{"formula": "AlP0.369As0.631", "sg": "#216", "case": "random solid solution", "xc": "r2SCAN meta-GGA", "mixing energy [meV/atom]": 4.7, "interaction parameter [eV per shared site]": 0.040, "density [g/cm³]": 3.24, "volume above Vegard's law [%]": -0.1}
{"formula": "marcasite-type ruthenium diarsenide", "case": "(110) face, top layer As, then As and 2 Ru, from the bulk band edges", "xc": "r2SCAN meta-GGA", "ionization potential [eV]": 5.33}
{"formula": "Sc0.25Ta0.75CoGe", "sg": "#62", "case": "random solid solution", "xc": "r2SCAN meta-GGA", "mean sizes of spin moments in atomic spheres (Co) [μB]": 0.66}
{"formula": "RbOH·H2O", "sg": "#36", "case": "Va(Rb) center", "xc": "HSE06 hybrid DFT", "remark": "further charges may be stable", "transition level above valence band (0/-1) [eV]": 1.45, "transition level below conduction band (0/-1) [eV]": 4.69}
{"formula": "Au2TiAl", "sg": "#225", "case": "Al_Ti–Ti_Al double antisite, charge: 0", "xc": "r2SCAN meta-GGA", "energy to exchange two nearby atoms [eV]": 0.58}
{"formula": "baddeleyite (zirconium(IV) oxide)", "case": "Nb(Zr)–Va(Zr) complex", "xc": "r2SCAN meta-GGA", "transition level above valence band (-3/-4) [eV]": 4.06}
{"formula": "zirconium monoarsenide", "sg": "#225", "case": "(110) face, top layer a half-occupied layer of ZrAs, then ZrAs", "xc": "r2SCAN meta-GGA", "tensile surface stress averaged over directions [N/m]": 1.6}
{"formula": "Ta5N6", "sg": "#193", "case": "(10-10) face, top layer a half-occupied layer of TaN2, then Ta2N2", "xc": "r2SCAN meta-GGA", "work function [eV]": 4.28}
{"formula": "β-lutetium disilicate", "case": "Zr(Lu) center", "xc": "HSE06 hybrid DFT", "transition level above valence band (+1/0) [eV]": 5.28, "transition level below conduction band (+1/0) [eV]": 1.25}
{"formula": "Sr2FeNbO6", "sg": "Fm-3m", "case": "(100) surface, ending in FeNbO4 over Sr2O2, from the bulk band edges", "xc": "HSE06 hybrid DFT", "ionization potential [eV]": 6.87}
{"formula": "K2CdSb(SH)S3", "sg": "#2", "case": "(010) face, top layer K, then K and S, from the bulk band edges", "xc": "r²SCAN+rVV10", "ionization potential [eV]": 4.57}
{"formula": "rubidium tetrachlorocadmate", "sg": "#139", "case": "(001) face, top layer Cl, then Rb", "xc": "r²SCAN+rVV10", "surface energy [J/m²]": 0.17}
{"formula": "Ba2Si5N8", "sg": "Pmn21", "case": "Ni on Si's site, site 4b at 0.25 0.66 0.19, in the growth that favours it most", "xc": "r²SCAN with HSE06 band edges", "remark": "further charges may be stable", "formation energy with Fermi level at valence band top (charge 0) [eV]": 4.00, "formation energy with Fermi level at valence band top (charge -1) [eV]": 4.97, "formation energy with Fermi level at valence band top (charge -2) [eV]": 7.36, "formation energy with Fermi level at valence band top (charge -3) [eV]": 11.37, "formation energy with Fermi level at valence band top (charge -4) [eV]": 16.39}
{"formula": "La3AgSiS7", "sg": "#173", "case": "Va(Si) center, in the growth that favours it most", "xc": "r²SCAN with HSE06 band edges", "remark": "further charges may be stable", "formation energy with Fermi level in mid gap [eV]": 2.19}
{"formula": "Sr3CaHf4O12", "sg": "#6", "case": "Al(Hf) center, site 2c at 0.99 0.25 0.47", "xc": "r²SCAN with HSE06 band edges", "transition level above valence band (0/-1) [eV]": 1.18, "transition level below conduction band (0/-1) [eV]": 4.72}
{"formula": "Y3ScO6", "sg": "#206", "case": "O(i) center, in the growth that favours it most", "xc": "r²SCAN with HSE06 band edges", "formation energy with Fermi level at valence band top (charge +2) [eV]": 2.31, "formation energy with Fermi level at valence band top (charge +1) [eV]": 2.00, "formation energy with Fermi level at valence band top (charge 0) [eV]": 1.93, "formation energy with Fermi level at valence band top (charge -1) [eV]": 3.90, "formation energy with Fermi level at valence band top (charge -2) [eV]": 5.64}